Calculated properties

Compound & System & Functional & Remark & Shortest bond from adsorbate Cl to surface Zr [Å] & Shortest bond from adsorbate O to surface Zr [Å] & Shortest bond from adsorbate Mo to surface O [Å] & Shortest O-H···O hydrogen bond length, from surface H to acceptor O [Å] & Largest Δd(Mo-Cl) on adsorption [Å] & Largest Δd(Mo-O) on adsorption [Å] \\
\hline
MoO$_2$Cl$_2$ bound to hydroxylated monoclinic ZrO$_2$($\bar{1}$11), areal density of bridging OH 4.5/nm² & coverage 0.75 per nm², intact & r²SCAN+rVV10 & a bond of the surface opens & 2.89 & 2.24 & 2.00 & 1.90 & 0.320 & 0.080 \\